compound	symmetry	system	theory	remark	result
magnesium zinc oxide Mg3ZnO4	P-6m2	+1% uniaxial strain along [11-20]	vdW-DF-cx	-	computed lowest direct band-gap energy E_dir 2.720 eV
Au2AgSn2	P3m1	-	GGA-PBEsol	without LO-TO splitting	highest optical phonon frequency at Γ 135 1/cm
niobium zirconium titanium nitride NbZr4TiN6	P4mm	-	GGA-PBEsol	-	volume per atom 11.2 Å³ per atom
intermetallic Ir3Zn	Cmmm	-	GGA-PBEsol	-	volume per atom 13.9 Å³ per atom